DFT results

| formula | system | theory | remark | core-level C 1s binding energy (from the vacuum level of the adsorbate-free surface, calibrated to one measured line) [eV] |
|---|---|---|---|---|
| H-covered Si(100)-p(2×1) with all dimers doubly occupied (one H per dimer Si) | C atom (in C6H15O3Si; bonded to 3 H and C; one of 3 alike) of the adsorbed product of the step Si-H* + Si(OEt)4 → Si-Si(OEt)3* + EtOH, at a coverage of 0.85/nm² | PBEsol ΔSCF on r2SCAN+rVV10 geometries | its lab check passed, but had no case like this; the product may have lower forms | 289.79 |